Computed values

gamma′-Pt₃Al / LDA / density of states within about 0.4 eV of the Fermi energy 0.607 states/eV per atom
rhombohedral Mg₂LaZn₂Sn₂ (112̄0) (space group R3̄m), 7.0 Å thick film / r²SCAN+SOC / WF 3.73 eV
monoclinic CrPS₃Te (space group C2/m), 2D form, number of layers: 1 / HISS / reciprocal of the direction-averaged inverse hole effective mass 0.490 mₑ / max. atomic spin moment ms 3.040 μB
rhombohedral Cd₅S₄Se (space group R3̄m), neutral Se on the Cd site (site 3 of 3), 30-atom supercell / r²SCAN / average outward displacement of the defect's nearest neighbors 0.091 Å / largest displacement of a host atom 0.484 Å
monoclinic HfZr₂S₃Se₃ (space group Cm) / BEEF-vdW (remark: doubtful) / conduction-band effective mass 0.57 mₑ
orthorhombic MgInBr₃ (010) (space group Pnma), 3.9 Å thick film / HSE06 / VBM depth below vacuum 6.73 eV
rhombohedral AuCoO₂ (112̄0) (space group R3̄m), 10.0 Å thick film / HSE06 / calculated energy band gap 0.66 eV
Pt5SSe8Te (space group P3m1) / rev-vdW-DF2 / density of states within about 0.4 eV of the Fermi energy 0.276 states/eV per atom
SbPS4 (space group C2221), (110) surface, 10.9 Å film / r²SCAN (remark: doubtful: the cells may differ in a second way, such as a distortion that only some of them made, so their differences needn't come from the stated change) / γ_surf -0.14 J m-2
Ba2LaRhO6 (space group Fm-3m), (110) surface, 12.0 Å film / r²SCAN / average distance from each atom to its closest neighbor 2.150 Å / film thickness (nucleus to nucleus) 11.25 Å / minimum atomic pair distance r_min 1.837 Å
BaAg2SnTe2SSe (space group P1) / MACE-MPA-0 (machine-learned potential) / bulk modulus 22 GPa
α-PbCl2-type MnF₂ (001), 6.9 Å thick film / r²SCAN+rVV10 (remark: not the ground state) / VBM depth below vacuum 6.02 eV
AuCu3-type YbSn₃ / LDA (VWN) (remark: doubtful) / density of states within about 0.2 eV of the Fermi energy 0.364 states/eV per atom / average vF 5.562 10⁵ m/s
trigonal Ga₆P₃AsSb₂ (space group P3m1), Ge at the Sb position (site 2 of 2), 1-in-6 replacement / r²SCAN (remark: doubtful) / net magnetic moment of the simulation cell (spin only) 0.250 μB / max. atomic spin moment ms 0.036 μB
LiO2 (space group P21/c) / vdW-DF-cx / calculated largest eigenvalue gap in the neighborhood of the Fermi level 0.212 eV / calculated HOMO-LUMO energy gap ΔEHL 0.212 eV
monoclinic GaAlSSe₂ (space group Cc) / PET-OMAD-S (machine-learned potential) / arithmetic mean of the Voigt and Reuss shear moduli 20.22 GPa / VRH Young's modulus 49.48 GPa / VRH Poisson's ratio 0.223 / longitudinal wave velocity of the polycrystalline aggregate 3.742 km/s / speed of sound (shear waves, polycrystal) 2.233 km/s / elastic-constant Debye temperature TD 257.0 K